Simulation summary

RuIBr2 [#38]
functional: r²SCAN+rVV10
width of hyperbolic range: 0.00 eV
mean interband ε2 from 800 to 2500 nm: 1.3

Pd12Zn3As [#123]
functional: r²SCAN
energy of formation: -0.29 eV per atom

RbLiO [#62]
functional: HSE06
calculated band gap: 3.85 eV

BaMgRhSi [#129]
functional: r²SCAN
field gradient Vzz (Ba): -12.5 ×10²¹ V/m²
field gradient's asymmetry (Ba): 0.00
quadrupole coupling size (Ba): 71.1 MHz
highest NQR line (Ba): 35.6 MHz
field gradient Vzz (Mg): 0.45 ×10²¹ V/m²
field gradient's asymmetry (Mg): 0.00

CsLa3CBr6 [#12]
functional: r²SCAN+rVV10
electrons per atom (filled shells, Cs 5p): 6.0
band centre from the valence band top (filled shells, Cs 5p): -10.45 eV
electrons per atom (filled shells, La 5d): 1.8
band centre from the valence band top (filled shells, La 5d): -3.88 eV
electrons per atom (filled shells, La 4f): 0.2
band centre from the valence band top (filled shells, La 4f): -3.58 eV

Mn2RhI6 [#12]
functional: r²SCAN+U+rVV10
calculated band gap: 0.29 eV

C12H28N6NiO6 [P-1]
functional: r²SCAN+rVV10 shifted to the HSE06 gap
refractive index at long wavelengths: 1.63
electronic permittivity: 2.67
refractive index at 589 nm: 1.65
birefringence at long wavelengths: 0.081
birefringence at 589 nm: 0.085
Abbe number: 48

Tl2HCl3 [P-1]
functional: r²SCAN+rVV10
hole mass (along b): 0.59 m_e
hole mass (at 24° from the normal to the bc plane): 2.8 m_e
hole mass (at 4° from [10−1]): 14 m_e